With HSE06, we obtain for WMoRuCo5 (C2) (-0.8% uniaxial strain along [010]) an atomic volume of 11.5 Å^3/atom.
With HSE06, we obtain for InGa3PNBi2 (Pmm2) a calculated band gap of 0.00 eV.
Calculations on SrMnSO6 (P312) with HSE06 yield a calculated density of 4.308 g/cc, a nearest-neighbor distance averaged over all atoms of 1.775 Å, a unit-cell edge length a of 4.743 Å, a unit cell dimension c of 5.353 Å and an avg. NN distance at the S site (6 neighbors) of 1.658 Å.
Calculations on Ca3La3As2PS3 (Cm) with TM yield a calculated band gap of 0.75 eV.
With HSE06, we obtain for hedenbergite (CaFeSi2O6) (spin-paired calculation) a calculated direct gap E_g,dir of 4.658 eV.
Calculations on CsNaZn3O4 (Cm) with r2SCAN yield an electron effective mass m* of 0.29 mₑ.
With r2SCAN, we obtain for FeCo2Ir2ZnGa2 (Fmm2) a calculated density of 12.46 g/cc, a nearest-neighbor distance averaged over all atoms of 2.495 Å, a unit-cell edge length a of 8.326 Å, a lattice parameter b of 8.338 Å and a unit cell dimension c of 11.72 Å.
Calculations on YScN2 (R-3m) with HSE06 yield a calculated band gap of 0.97 eV.